First-principles data

1. *COOH → *COH + *O over Ir(211): rev-vdW-DF2 (remark: not checked against measurements) ΔE of reaction with adsorbates at infinite separation -0.14 eV
2. isolated neutral Cu–Ta diatomic system, lowest electronic state found, head-on collision, vs. center-of-mass energy: scalar-relativistic Hartree-Fock (remark: not checked against measurements; lacks spin-orbit coupling, which matters here) minimum approach distance at an energy of 1 eV 2.174 Å, minimum approach distance at an energy of 3 eV 1.941 Å, minimum approach distance at an energy of 10 eV 1.622 Å, minimum approach distance at an energy of 30 eV 1.340 Å, minimum approach distance at an energy of 100 eV 1.076 Å
3. [MoO3(C6H5O)]- (solvent: water), tetrahedral, singlet, ligand bound by 1 phenolic O; ligand, in any protonation state: phenolate: B3LYP-D4/C-PCM with 12 explicit outer waters mean bond length from Mo to the ligand's phenolic O 1.895 Å, d_avg(Mo=O) 1.740 Å, number of solute–outer water hydrogen bonds with the solute as donor 0.00, number of solute–outer water hydrogen bonds with the solute as acceptor 5
4. β-trisilicon tetranitride [P6_3/m, #176], missing N atom neighboring substitutional Ge on the Si site, N sublattice position coordinated by 3 Si atoms, mean separation 1.74 Å, total spin magnetization 0 μB (charge state -1), 1 μB (charge state -2), metastable state of the -1 defect: HISS (remark: such values missed their lab check) photon energy of vertical emission on electron capture at charge -1, if radiative 0.30 eV, E_abs for electron photoemission to the conduction band from q = -2 (vertical) 2.42 eV, vertical emission energy for radiative hole capture at charge state -2 4.20 eV, vertical optical ionization energy, hole to the valence band, initial charge state -1 6.33 eV
5. C [Fd-3m], F on C's site, charge -1, spin 1, about C3v symmetry, nucleus: C with 4 C at 1.46 to 1.55 Å, 1.46 Å from the atom with the most spin, mean of 3 alike: HSE06 hybrid DFT ¹³C Fermi contact term a -11.4 MHz, ¹³C anisotropic hyperfine parameter b (A∥ = a + 2b) 0.53 MHz, net unpaired spin inside the atomic Voronoi polyhedron -0.007 electrons, local s-channel spin population (PAW-sphere projection) -0.004 electrons, net p-electron spin within the atom's projector augmented-wave sphere -0.015 electrons
6. InGaZnO4 in the amorphous phase, O atom (bonded to 2 Ga and 1 Zn; 3.07 Å from the defect) at an O vacancy holding two H (charge +2; as one H on metal and a hydroxyl; the missing O was bonded to 1 Ga and 3 Zn; nearest metals Zn at 1.8 Å, Zn at 1.9 Å, Zn at 2.7 Å, Ga at 3.1 Å and In at 3.4 Å): r2SCAN meta-GGA (remark: such values missed their lab check; a learned potential made the glass; the sign means little, as η is near 1) ¹⁷O quadrupolar coupling constant C_Q 4.51 MHz, quadrupolar asymmetry parameter η_Q 0.95
7. aqueous [CrO2Cl(OH)], tetrahedral, singlet: ωB97M-V/SMD//B3LYP-D4 with no outer waters Cr-Cl bond order (Wiberg) 0.76, lowest Wiberg bond index (WBI) among the chromium–oxo bonds 1.83, highest Cr–oxo Wiberg bond order 1.84, chromium–hydroxo Wiberg bond order (WBO) 0.94
8. gaseous SiEtF3, name: ethyltrifluorosilane: ωB97M-V without VV10//ωB97X-D3(BJ) dipole moment 2.55 D
9. the transition state of the gas-phase reaction Hf(CH3O)(MeCp)2(CH3) + Si(OH)(NH2)3 → Hf(OSi(NH2)3)(CH3O)(MeCp)(CH3) + MeCpH, singlet path; second reactant: a molecular model of a silanol on nitride; surface modeled: silicon nitride; MeCpH: 1-methylcyclopentadiene: ωB97X-D3(BJ) magnitude of the imaginary wavenumber 1189 cm-1, sum of Hirshfeld charges on the atoms of the first reactant 0.03 e
10. niobium antimonide Nb5Sb4 [I4/m, #87], r2SCAN-optimized geometry: LAK average Fermi velocity 3.81 ×10⁵ m/s
11. clean Mo(110) surface, reaction Mo(C6H6)2 → C12H11Mo* + H* (by C-H scission) at a full inhibitor layer of butanethiol (bound by BuSH → C4H9S* + ½ H2; 5.9 per nm²), less one molecule per cell,, 10 Pa gas pressure, 1.54 nm² cell: transition-state theory on r²SCAN+rVV10 (remark: not checked against measurements; a spectator ligand has slipped on or left its metal; with estimated vibrations) Arrhenius activation energy referenced to the adsorbed state at 250 °C 2.83 eV, log10 of the first-order pre-exponential factor for reaction of the adsorbed species in s⁻¹ at 250 °C 11.8, log k (base 10, k in s⁻¹) for the surface reaction from the adsorbed state at 250 °C -15.5, log10(k_rev/s⁻¹) at 250 °C 2.7
12. clean Cu(111) surface, tricarbonyl(trimethylenemethane)ruthenium adsorbed on a full inhibitor layer of methanesulfonic acid (bound by MeSO3H → CH3SO3* + ½ H2; 5.4 per nm²), 10 Pa gas pressure, 1.48 nm² cell: transition-state theory on rev-vdW-DF2//r²SCAN+rVV10 (remark: not checked against measurements; the reference layer relaxed to a lower form; with estimated vibrations) log₁₀ of the equilibrium fractional surface coverage of the undissociated molecule at 250 °C, reactions excluded -10.5
13. aqueous conversion of [MoO2(OH)(H2O)3]⁺ (distorted octahedral, singlet) to [MoO2(OH)(H2O)2]⁺ (trigonal bipyramidal, singlet), balanced with H2O(l): PBE0-D3(BJ)/SMD//B3LYP-D4 with no outer waters (remark: not checked against measurements) Gibbs energy change under standard-state conditions at 25 °C 16.9 kJ mol⁻¹
14. indium monophosphide (InP), substitutional Au on the In site, overall spin moment 1 μB when the defect charge is -1, 0 μB when it is -2: r2SCAN meta-GGA (remark: this method missed its lab check) (-/2-) thermodynamic transition level above the valence band edge 0.69 eV, (-/2-) thermodynamic transition level below the conduction band edge 0.34 eV
15. gas-phase dissociation MgCl(OMe) → Mg(OMe) + Cl: ωB97M-V//ωB97X-D3(BJ) (remark: not checked against measurements) bond dissociation energy at 0 K 4.87 eV
16. stack of amorphous Al2O3 on ZnO(11-20), interface (1): HISS (remark: one small model of the interface; the same calculation in HSE06 missed its lab check) ΔE_V = E_V(ZnO) − E_V(a-Al2O3) -0.19 eV, CBO, CBM of a-Al2O3 minus CBM of ZnO 3.26 eV
17. Zr adatom on free-standing DV-graphene: HSE06+rVV10 on r²SCAN+rVV10 geometries (remark: not checked against measurements; leaving the opening costs more) barrier to cross the sheet from its landing position 2.41 eV
18. elementary step Al(CH3)2I* + * → Al(CH3)2* + I* on Al3Ti(110) with Al termination: RPBE//rev-vdW-DF2 (remark: an adsorbate has partly split; no saddle, as the path falls straight to the products; further bonds break past the saddle; the top lies below the separated reactants or products) E_max(proposed path) − E(adsorbed reactant) -0.03 eV
19. 1,3-dimethylimidazol-2-ylidene adsorbed on Ru(0001), with a full layer of H in fcc hollows, 0.99 intact molecules per nm²: vdW-DF2 (remark: not checked against measurements; at best metastable, as a reacted form is lower in r2SCAN+rVV10) adsorption energy (negative if bound) -0.81 eV
20. the gas-phase dissociative ionization e⁻ + CF2ClCF2Cl → CF2ClCFCl + F⁺ + 2 e⁻, parent molecule: 1,2-dichlorotetrafluoroethane: B2GP-PLYP-D3(BJ)//ωB97X-D3(BJ) (remark: this method's mean absolute error is over its lab check's limit) thermochemical threshold E_th(0 K) 22.18 eV
21. clean silicon (001) 2×1 surface under an equibiaxial in-plane strain of +3.0%, reaction Al (adatom) + Si (top layer) → Al (top layer) + Si (adatom) (an adatom's exchange into the top layer), A = 2.51 nm² per surface cell: rev-vdW-DF2//r²SCAN+rVV10 (remark: not checked against measurements; a bare dimer is flat rather than buckled in some state; its electronic state is in doubt; on this stretched face a flat dimer may be lower) E_rxn 0.49 eV
22. AsH3 adsorbed on α-cristobalite SiO2(101) with 4.9 × 10¹⁴ single silanols per cm², 0.61 intact molecules per nm²: HSE06-D3//r²SCAN+rVV10 (remark: the same calculation in r2SCAN+rVV10 missed its lab check) adsorption energy (negative if bound) -0.38 eV
23. amorphous indium zinc oxide with an atomic In:Zn ratio of 1:1, In atom (bonded to 5 O at 2.06 to 2.21 Å) (the higher in coupling of 2 such), pristine, quenched model 2: LAK on r²SCAN geometries (remark: such values missed their lab check, which had only other elements; a learned potential made the glass) ¹¹⁵In quadrupole coupling C_Q (eQV_zz/h) 254 MHz
24. gaseous W(O)Me2, name: dimethyloxotungsten: ωB97M-V//ωB97X-D3(BJ) (remark: not checked against measurements; a ground state's spin is unsure) vertical ionization energy 8.40 eV, IE_ad 7.40 eV, EA_vert 1.04 eV, adiabatic electron affinity (EA_a) 1.10 eV
25. decomposition of the NO adsorbate to N and O adatoms on silicon-terminated tetragonal WSi2(112): harmonic transition-state theory on RPBE//rev-vdW-DF2 (remark: the surface itself rearranges) base-10 logarithm of the forward reaction rate constant in s⁻¹ at 200 °C 11.5, base-10 logarithm of the forward reaction rate constant in s⁻¹ at 300 °C 11.8, base-10 logarithm of the forward reaction rate constant in s⁻¹ at 400 °C 12.0, log₁₀(k_−1/s⁻¹), reverse step, per site with θ = 1 for each reacting adsorbate, T = 300 °C -10.3
26. GaAs:Sn (F-43m, N_Sn = 3.4×10²⁰ cm⁻³, 1.56% of Ga sites), neutral dopants arranged periodically, fixed undoped r2SCAN cell, without spin-orbit interaction: TASK on r²SCAN geometries (remark: not checked against measurements) v_doped/v_undoped (band velocity at the Fermi surface, supercell folding corrected) 0.99, Bloch character of the unfolded band at the Fermi energy 97 %, Sn band character at E_F 9.2 %, Fermi-surface band character from the original atom on the dopant site, before substitution 1.0 %
27. 2-atom Mo cluster on bare C54-TiSi2(001), lowest-lying isomer found, unreacted with the support: RPBE (remark: the same calculation in r2SCAN+rVV10 missed its lab check; rests on an intact structure that is metastable against reacting with the surface; the thin slab distorts; the surface is metastable, as it has a lower form) average adatom–adatom binding energy per atom of the cluster, isolated-adatom reference (positive = attractive) 0.35 eV, detachment energy of one atom to an isolated adatom 0.71 eV, energy per atom above the bulk-metal reference 1.49 eV, average energy per atom needed to remove all atoms of the cluster from the surface to vacuum as free atoms 4.16 eV
28. CoCp(CO)2 adsorbed on Si(100)-(2×1), with one OH and one H on each dimer, and every OH on the same side of the row, 0.85 intact molecules per nm²: r²SCAN+rVV10 net charge of the adsorbed species by Bader partitioning 0.05 e, shift in the local vacuum level above the surface upon adsorption -0.19 eV
29. sp²-bonded amorphous phase of BN, one Cl2 molecule, lowest-energy interstitial site of one cell, centre 3.02 Å from the nearest pristine host atom, shortest contact with the host Cl···N 2.34 Å, static configuration: r²SCAN+rVV10 (remark: the glass is a bond-switching model; for the intact gas, which may also react with the glass) highest harmonic frequency of the guest (host atoms fixed) 300 cm-1, 2nd highest harmonic vibrational wavenumber of the guest in the rigid glass 200 cm-1, rigid-host harmonic frequency ω of guest mode 3 (in descending order of frequency) 190 cm-1, harmonic wavenumber ν̃ of the 4th highest guest mode in a rigid glass matrix 130 cm-1, harmonic wavenumber ν̃ of the 5th highest guest mode in a rigid glass matrix 110 cm-1, harmonic wavenumber ν̃ of the 6th highest guest mode in a rigid glass matrix 90 cm-1
30. gas-phase reaction AuMe(C2H4) → AuMe + C2H4: PBE0-D3(BJ) Au-C bond length to the leaving ligand in the reactant 2.220 Å, total Wiberg-Mayer bond order to the leaving ligand 0.65, Bader charge of the leaving ligand in the reactant 0.10 e, electronic dissociation energy to frozen fragments 137 kJ mol⁻¹
31. ZnO (hexagonal, P63mc) with 2.78% Sc occupancy on the Zn site (1.2×10²¹ cm⁻³), neutral dopants arranged periodically, fixed undoped r2SCAN cell, without spin-orbit interaction: HSE06 on r²SCAN geometries (remark: not checked against measurements) electron–dopant scattering potential (rms matrix element × cell volume) for states 0.60 Å⁻¹ apart and 1.05 eV from the band edge 18 eV Å³
32. amorphous Al2O3 with 7.2 OH per nm², reaction [C6H5S]* + MoO2Cl2 → Cl* + [C6H5S]MoO2Cl at a full inhibitor layer of benzenethiol (bound by PhSH + OH* → C6H5S* + H2O; 2.7 per nm²), 1.11 nm² cell: HSE06-D3(BJ)//r²SCAN+rVV10 (remark: not checked against measurements; one patch of a glass that a learned potential made; the slab has a lower form) ΔE_rxn (separated reactants → adsorbed products) -1.71 eV, energy of the separated products relative to the separated reactants -0.09 eV